First-principles data

SnZrY in No. 129 was studied in LDA, where its electronic density of states near the Fermi level (within about 0.2 eV) equals 0.855 states/eV per atom.